* Mo3Si (space group Pm-3n), 0.2 at.% excess Si: PBEsol + dilute-defect thermodynamics (remark: the same calculation in r2SCAN missed its lab check on diffusion in compounds) effective activation energy at 300 °C of diffusion by the Mo vacancy, formation plus migration 3.02 eV, effective activation energy at 300 °C of diffusion by the Si vacancy, formation plus migration 8.85 eV, effective activation energy at 300 °C of diffusion by the Mo antisite-vacancy pair, formation plus migration 11.92 eV, effective activation energy at 300 °C of diffusion by the Si antisite-vacancy pair, formation plus migration 3.19 eV, effective activation energy at 300 °C of diffusion by the divacancy, formation plus migration 7.99 eV, effective activation energy at 300 °C of diffusion by the Mo interstitial, formation plus migration 8.75 eV
* amorphous InGaO_x (In/Ga = 1/1), Ga atom (bonded to 4 O at 1.82 to 1.92 Å), defect-free quenched configuration #3: LAK on r²SCAN geometries (remark: such values missed their lab check; a learned potential made the glass) quadrupole coupling C_Q of ⁷¹Ga 24.1 MHz
* titanium aluminum carbide Ti2AlC (space group P63/mmc, #194), one H atom captured by the Al monovacancy, H coordinated by 3 Ti: r²SCAN+rVV10 on rescaled r²SCAN geometries (remark: not checked against measurements) binding energy of interstitial H to the vacancy (positive if they attract, without zero-point energy) 0.74 eV, binding energy of interstitial H to the vacancy (positive if they attract, with zero-point energy from r2SCAN) 0.78 eV
* α-cristobalite SiO2(101) surface with 4.9 single silanol groups per nm², C atom (in C7H19HfN2O; bonded to 2 H, N and C; one of 2 alike) of the adsorbed product of the step O-Hf(NEtMe)3* + MeOH → O-Hf(NEtMe)2(OMe)* + HNEtMe (earlier: Hf(NEtMe)4 binds at O-H and loses NEtMe as HNEtMe), areal coverage of 0.61 per square nanometer: HSE06 ΔSCF on r²SCAN+rVV10 geometries (remark: not checked against measurements; the product may have lower forms) core-level C 1s binding-energy shift (relative to C bonded to 2 H, N and C in gaseous Hf(NEtMe)4) -0.29 eV
* extra sodium atom in amorphous SiO2 with an OH content of one group per six Si atoms, Fermi energy at midgap: DD-PBE0 on r²SCAN geometries (remark: not checked against measurements; the glass is a bond-switching model) most stable charge state 1 e
* Mo(110)-(2×1) with 0.5 ML of O in threefold hollow sites, C atom (in C2H5; bonded to 2 H and C, and to 2 Mo of the surface) of reacted GaEt3 (split into C4H10Ga (on O) and C2H5 (on Mo)), areal coverage of 0.89 per square nanometer: r²SCAN+rVV10 (remark: other products may be lower) bond length C-H 1.10 Å, bond length C-C 1.52 Å, shortest bond length C-Mo (to the surface) 2.30 Å, longest bond length C-Mo (to the surface) 2.43 Å, height above the adsorbate-free surface's top heavy atom 0.9 Å
* gas-phase reaction Al(Me-amd)(CH3)2 → Al(CH3NC(CH2)NCH3)(CH3) + CH4, Me-amd: N,N'-dimethylacetamidinate: CCSD(T)//PBE0-D3(BJ) (remark: not checked against measurements) reaction enthalpy at 298 K 132.2 kJ/mol
* amorphous In-Ga-Zn oxide (In:Ga:Zn = 1:1:4), Zn atom (neighbours O at 1.88, 1.95, 1.99 and 2.00 Å; nearest metal Zn at 2.70 Å; 3.9 Å from the defect) at interstitial H (charge +1; as a hydroxyl; nearest metals Zn at 2.5 Å, In at 2.6 Å, Ga at 2.7 Å, In at 2.8 Å and Zn at 2.9 Å): r²SCAN ΔSCF (remark: not checked against measurements; a learned potential made the glass; without the cell's charged background, about 0.2 eV higher per unit of positive charge) core-level Zn 2p binding-energy shift (relative to its element's mean in the defect-free film) -0.53 eV
* CdS (space group P63mc), Co on Cd's site at the I2 stacking fault on (0001), charge 0: r2SCAN (remark: not checked against measurements) segregation energy (on the site nearest the fault plane, negative if bound) -0.015 eV, change in the fault energy per 1% of sites (estimated for a dilute random solution) -0.6 mJ/m²
* aqueous conversion of [Ni(C4H4O6)(H2O)5] (octahedral, triplet, ligand bound by 1 carboxyl O, protonated at alcohol O ×2) to [Ni(C4H4O6)(H2O)3] (octahedral, triplet, ligand bound by 1 alcohol OH and 2 carboxyl O, protonated at alcohol O and coordinated alcohol O), balanced by liquid water; ligand, in any protonation state: L-tartrate: ωB97M-V/SMD//B3LYP-D4 with 12 explicit outer waters and a learned potential's vibrations (remark: not checked against measurements; unsure by about 10 kJ/mol) standard Gibbs energy change at 25 °C 1.0 kJ/mol
* amorphous In-Ga-Zn oxide (In:Ga:Zn = 5:1:3), In atom (with a share of the trapped electrons; neighbours O at 2.11, 2.20, 2.20, 2.22 and 2.49 Å; nearest metal In at 2.84 Å; 2.12 Å from the defect) at an O vacancy (charge 0; the missing O was bonded to 3 In and 1 Ga; nearest metals In at 2.0 Å, In at 2.1 Å, In at 2.3 Å, Ga at 2.6 Å and In at 3.5 Å): HSE06 on r²SCAN geometries (remark: such values missed their lab check, which had only other elements; a learned potential made the glass; it may ionize in a larger cell; the sign means little, as η is near 1) quadrupole coupling C_Q of ¹¹⁵In -212 MHz, field-gradient asymmetry η 0.85
* amorphous indium gallium zinc oxide with an atomic ratio of In:Ga:Zn = 1:1:2, O atom (bonded to 1 In, 1 Ga and 1 Zn at 1.84 to 2.09 Å), defect-free quenched configuration #1: r²SCAN with semicore states (remark: such values missed their lab check; a learned potential made the glass) quadrupole coupling C_Q of ¹⁷O 5.92 MHz
* HfRh (space group Pm-3m), r2SCAN structure: r²SCAN + SOC + Boltzmann transport with a constant mean free path (remark: not checked against measurements; the lattice has imaginary phonons at 295 K in one or more functionals) transverse orbital magnetoresistance Δρ/ρ (averaged over three axes, with field times mean free path at 100 T nm) 0.59 %, transverse orbital magnetoresistance Δρ/ρ (averaged over three axes, with field times mean free path at 1000 T nm) 20 %, longitudinal orbital magnetoresistance Δρ/ρ (averaged over three axes, with field times mean free path at 100 T nm) 0.23 %, longitudinal orbital magnetoresistance Δρ/ρ (averaged over three axes, with field times mean free path at 1000 T nm) 8.6 %
* amorphous Al2SiO5, reaction Al-O + HF → Al-F + H-O of one molecule with one Al-O bond, at one 1.8 Å bond picked as typical, with the attacked Al bonded to 4 O, and the leaving O to 1 Si and 2 Al at angles of 92° and 138° to the bond: PBE0-D3(BJ) on r²SCAN+rVV10 geometries (remark: barely checked against measurements; a learned potential made the glass; other bonds change too; probably about 0.2 eV too low, to judge by coupled cluster on molecules; the search is unsure in glasses with a metal) transition-state energy (relative to the free gas and the empty glass) 1.26 eV, activation barrier (from the molecule's lowest state beside the bond) 0.51 eV
* Mo3Al intermetallic (space group Pm-3n, #223), molybdenum–aluminum divacancy: PBEsol (remark: not checked against measurements) binding energy (positive if they attract) (Al vacancy and Mo vacancy) -0.05 eV
* Cu_W in a-WSi2, mean value over the sites sampled: RPBE on r²SCAN geometries (remark: not checked against measurements; a learned potential made the glass) substitution energy (against bulk Cu and bulk W) 0.97 eV